Calculated properties

[optB88-vdW//rev-vdW-DF2] reaction RhCp(CO)2* → Rh(cyclo[CCHCHCHCH])(CO)2* + H* on Rh(211) precovered with 7.3 CO per nm², slab area 1.78 × 10⁻¹⁴ cm² per cell (remark: the same calculation in rev-vdW-DF2 missed its lab check on clean surfaces' barriers; the barrier may be too high, as the path starts above the reactants' lowest state): E_a from the adsorbed reactant = 1.10 eV, E_TS − E(gas-phase reactant) = -2.31 eV
[LAK on r2SCAN geometries] amorphous gallium-zinc oxide (1:1 Ga:Zn), O atom (bonded to 1 Ga and 3 Zn; to 1 Ga and 2 Zn without the defect; 2.63 Å from the defect) at interstitial H (charge -1; as a hydroxyl; nearest metals Zn at 2.2 Å, Zn at 2.3 Å, Ga at 2.4 Å, Ga at 2.5 Å and Zn at 2.6 Å) (remark: such values missed their lab check; a learned potential made the glass; metals trap two of the electrons; includes a lasting rearrangement of the glass): ¹⁷O QCC (C_Q) = 2.45 MHz
[DFT-LDA] polar orthorhombic (Pca21) HfO2 with N on 3.12% of the anion sites and compensating vacancies on 1.56% of the O sites, (111) film at +2% biaxial strain, Hf32O61N2 cell, uniform polarization reversal through the tetragonal structure (remark: not checked against measurements; the tetragonal structure is distorted): ferroelectric switching barrier = 50.3 meV per formula unit, energy of the switched state relative to the initial state, with the dopant sites unchanged = -0.1 meV per formula unit, P_s along c (ΔP/2) = 48.3 μC/cm2
[B2GP-PLYP-D3(BJ)//ωB97X-D3(BJ)] gas-phase dissociation TeH(OtBu) → TeH + OtBu (remark: not checked against measurements): BDE at 0 K = 2.13 eV
[PBEsol with a finer k-mesh on r2SCAN+rVV10 geometries] MFM capacitor at 0 V (ferroelectric: tetragonal P4mm PbZr0.5Ti0.5O3 (001), both electrodes: Cr (001)), 17 cation planes thick, ending in (Zr,Ti)O2, ordered alloy, bcc Cr strained to fit the film, abrupt single-domain model (remark: the same calculation in r2SCAN+rVV10 missed its lab check; carriers spilled into the film in r2SCAN+rVV10, so barriers and fields reflect a pinned band edge, not the interface; includes any change in the interface's bonding): ferroelectric modulation of the electron barrier height (polarisation away from minus towards the electrode) = 0.52 eV
[LAK on r2SCAN geometries] amorphous indium gallium zinc oxide with an atomic ratio of In:Ga:Zn = 2:3:1, In atom (bonded to 6 O; 3.71 Å from the defect) at an O vacancy (charge 0; the missing O was bonded to 1 In and 2 Ga; nearest metals In at 1.6 Å, Ga at 1.8 Å, Ga at 2.1 Å, In at 2.9 Å and In at 3.6 Å) (remark: such values missed their lab check, which had only other elements; a learned potential made the glass): QCC C_Q for In-115 = -179 MHz
[ωB97M-V//r2SCAN+rVV10] β-ZrF4(100), reaction Zr(OH)2* + F* + H2O(g) → Zr(OH)3* + HF(g) at a top Zr atom (originally bonded to 6 F), 1.54 nm² cell (remark: not checked against measurements): reaction energy for uptake of the ligand = 0.37 eV
[harmonic transition-state theory on optB88-vdW//rev-vdW-DF2] reaction MoCp2* + O* → Mo(Cp)* + cyclo[CH(O)CHCHCHCH]* on Mo(321) (remark: the same calculation in rev-vdW-DF2 missed its lab check on barriers; an adsorbate's ring lies on the surface, and has nearly left its metal; the barrier may be far too high, as the path may not begin at the reactant's lowest pose; only an estimate, as no saddle converged): log10 k_fwd (s⁻¹ per site, unit coverages) at 200 °C = -14.6, log10 k_fwd (s⁻¹ per site, unit coverages) at 300 °C = -9.6, log10 k_fwd (s⁻¹ per site, unit coverages) at 400 °C = -6.1
[r2SCAN+rVV10 on rev-vdW-DF2 geometries] clean Au(111), ordered monolayer of the alcohol C4H10O (R-OH → RO* + ½ H2, R = butyl) (remark: this kind of calculation missed its lab check; without the herringbone reconstruction): grafting density giving the lowest per-molecule energy (of 3.92, 4.58 and 5.49) = 4.58 molecules/nm²
[collision-limit rate theory on CCSD(T)//ωB97X-D3(BJ)] exchange reaction CuI(g) + SiH(CH3)3(g) → CuH(g) + SiI(CH3)3(g) (remark: not checked against measurements; no saddle was found, and the real rate may be far lower): upper limit to log₁₀ k at 100 °C (high-pressure limit, k in cm³ molecule⁻¹ s⁻¹) = -18.6, upper limit to log₁₀ k at 200 °C (high-pressure limit, k in cm³ molecule⁻¹ s⁻¹) = -16.7, upper limit to log₁₀ k at 300 °C (high-pressure limit, k in cm³ molecule⁻¹ s⁻¹) = -15.5, upper limit to log₁₀ k at 400 °C (high-pressure limit, k in cm³ molecule⁻¹ s⁻¹) = -14.6
[RPBE-D3//r2SCAN+rVV10] HNMe2 adsorbed on bare diamond(100), with symmetric dimers (2×1), associative (non-dissociative) adsorption at 0.99 nm⁻² (remark: the same calculation in r2SCAN+rVV10 missed its lab check; electrons probably enter the slab's conduction band, so it's sensitive to the cell and method): adsorption energy (negative if bound) = -0.78 eV
[HSE06 on r2SCAN geometries] α-phase Ga2O3 (space group R-3c) with 6.25% of the Ga atoms replaced by Mo (2.6×10²¹ cm⁻³), periodic charge-neutral doping, pristine r2SCAN lattice constants, SOC not included (remark: not checked against measurements): mean energy of the minority-spin Mo d level in the conduction band above the valence band edge = 6.96 eV, minimum energy of the minority-spin Mo d band within the conduction band, measured from the valence-band edge = 6.70 eV, top of the minority-spin Mo d level in the conduction band above the valence band edge = 7.15 eV, occupied fraction of the Mo d-derived minority-spin level inside the conduction band = 0.0 %, Mo-projected weight of the minority-spin Mo d level within the conduction band = 78 %
[r2SCAN with half a core hole] amorphous indium-zinc oxide (1:5 In:Zn), O atom (neighbours Zn at 1.88 Å (which has 3 O), Zn at 1.90 Å (4 O), Zn at 1.92 Å (4 O); 3.35 Å from the defect) at an O vacancy (charge 0; the missing O was bonded to 4 Zn; nearest metals Zn at 1.6 Å, Zn at 1.7 Å, Zn at 1.8 Å, Zn at 2.0 Å and Zn at 3.4 Å), 1 eV broadening applied, energy calibrant: measured ZnO peak (remark: such values missed their lab check; a learned potential made the glass): O K-edge onset energy (σ = 0.25 Mb) = 530.87 eV, normalized first moment of the O K-edge XAS spectrum over 528–548 eV = 538.75 eV, E_peak (O K-edge XAS, peak 1 of 4) = 534.8 eV, O K-edge NEXAFS peak energy (2nd peak out of 4) = 539.1 eV, photon energy at the 3rd of 4 O K-edge absorption maxima = 543.5 eV, O K-edge NEXAFS peak position (4th of 4) = 545.5 eV
[r²SCAN] amorphous In-Ga oxide (In:Ga = 2:1), O atom (bonded to 2 In and 2 Ga; 2.78 Å from the defect) at interstitial H (charge +1; as a hydroxyl; nearest metals In at 2.5 Å, Ga at 2.6 Å, In at 2.6 Å, Ga at 2.8 Å and In at 2.8 Å) (remark: such values missed their lab check; a learned potential made the glass): ¹⁷O QCC (C_Q) = 3.18 MHz, electric-field-gradient (EFG) asymmetry η = 0.58
[PW6B95-D3(BJ)//ωB97X-D3(BJ)] protolytic elimination of HCl from SiCl(CH3)3 + PH3 to form CH3Si(CH3)2PH2 in the gas phase (remark: the same calculation in ωB97M-V missed its lab check on activation energies): TS enthalpy at 298 K relative to separated reactants (singlet pathway, step 1 of 2) = 128.4 kJ/mol
[r²SCAN] MgZnO2 in space group Pmc2₁ doped to 1.3×10²¹ cm⁻³ with Sb on the Zn sublattice (6.25% of sites), ordered alloy, charge-neutral dopants repeated periodically, cell at the pristine-host r2SCAN lattice, dopant site symmetry m (Cs), spin-orbit omitted (remark: not checked against measurements; another form is close in energy, and other methods may prefer it): spectral weight retained by the unfolded band at E_F = 64 %, projection of the band onto Sb atoms at the Fermi surface = 15 %, contribution of the replaced host atom to the band at the Fermi surface before doping = 1.9 %
[r2SCAN+rVV10//rev-vdW-DF2] the reaction Co(CO)3(NO)* → Co(CO)2(NO)* + CO* on Co/Si-terminated CoSi(100) precovered with 6.8 Cl per nm², 1.17 nm² cell (remark: the same calculation in rev-vdW-DF2 missed its lab check on clean surfaces' barriers; the surface itself rearranges; the layer rearranges into a higher form than its reference, and a lower one may exist; the slab's lower magnetic state isn't used): E_TS − E(gas-phase reactant) = -0.64 eV
[HSE] hexagonal lanthanum oxide, complex of Y substituting for La and Y substituting for La, charge -1, spin 1/2, about C1 symmetry, nucleus: La with 7 O at 2.35 to 2.89 Å, with the most spin (remark: the defect's images may have set the spin's place; the isotropic part lacks core polarization): ¹³⁹La Fermi contact hyperfine coupling = -6.49 MHz, axial component T of the ¹³⁹La A-tensor (A∥ = a_iso + 2T) = 5.93 MHz
[ωB97M-V/SMD//B3LYP-D4] rupture of the Si–N linkage of Si(CH3)3-NHSiH3 (a molecular model of SiCN) on attack by HF together with H3PO4 in water, with 3 extra waters treated explicitly, 1 mol L⁻¹ preassembled etchant, direct pathway involving no adduct (remark: this method missed its lab check; the change with temperature is unreliable; a lower path may exist; ωB97M-V's Si-N barriers are far below those from measured etch rates): maximum Gibbs energy rise from the reactants or any minimum to a later transition state at 80 °C = 44.9 kJ/mol, log10(k_Eyring/s⁻¹) per bond at 80 °C with 1 mol/L pre-associated etchant = 6.2, maximum Gibbs energy rise from the reactants or any minimum to a later transition state at 160 °C = 60.8 kJ/mol, log10(k_Eyring/s⁻¹) per bond at 160 °C with 1 mol/L pre-associated etchant = 5.6
[B3LYP-D4/C-PCM with no outer waters] [VO(C6H5O2)2(H2O)2]⁺(aq), distorted octahedral, singlet, ligand bound by 2 phenolic O and 1 phenolic OH, protonated at coordinated phenolic O and phenolic O; ligand, in any protonation state: catecholate: O-H bond distance (most positive H) = 0.973 angstrom, vibrational zero-point energy = 664.5 kJ/mol, coordination number of V = 6
[PBEsol ΔSCF on HSE06 geometries] SiO2/4H-SiC(1-100), O atom (bonded to 1 C at 1.26 Å and 1 Si at 1.74 Å with an angle of 134°; bonded to the added C; 1.2 Å into the amorphous SiO2 from the interface) at interstitial C (charge 0; 1.1 Å into the amorphous SiO2 from the interface) in a stack (remark: atoms' shifts narrowly missed their lab check; one small model of the interface): O 1s core-level shift with respect to the mean binding energy in the interior of a-SiO2 without the defect = 0.88 eV, initial-state O 1s CLS vs. the mean line of the defect-free a-SiO2 interior = 1.80 eV, core-hole relaxation contribution to the O 1s chemical shift vs. the defect-free a-SiO2 interior average = -0.92 eV
[r2SCAN with semicore states] amorphous In-Ga-Zn oxide (In:Ga:Zn = 5:1:6), O atom (bonded to 1 In and 3 Zn at 2.00 to 2.11 Å), defect-free, quenched sample 5 (remark: such values missed their lab check; a learned potential made the glass): ¹⁷O QCC (C_Q) = 1.08 MHz
[rev-vdW-DF2] Nb substituted for one Si atom 5.4 Å below the Si-terminated C49-TiSi2(021) surface, axes a < c < b (remark: the real surface would probably be partly covered by its own adatoms): vertical position of Nb above the clean surface's outermost atoms = -5.68 angstrom, off-site relaxation distance of niobium = 0.64 angstrom, r(Nb–nearest Si) = 2.65 angstrom, r(Nb–nearest Ti) = 2.66 angstrom, Bader charge on Nb = 0.34 e, largest shift in a host atom's position = 0.31 angstrom
[HSE] low quartz (silica), complex of F substituting for O and S substituting for O, charge 0, spin 1/2, about C1 symmetry, nucleus: O with 2 Si at 1.62 Å, 3.3 Å from the atom with the most spin (remark: this charge is never the stable one): ¹⁷O isotropic hyperfine coupling constant = -7.10 MHz, ¹⁷O dipolar hyperfine coupling T (A∥ = a_iso + 2T) = -1.16 MHz, ¹⁷O quadrupole coupling constant = -5.38 MHz, EFG asymmetry (V_xx − V_yy)/V_zz = 0.20, Voronoi atomic spin population ρ = 0.015 electrons, s-projected spin magnetization within the atom's PAW sphere = 0.001 electrons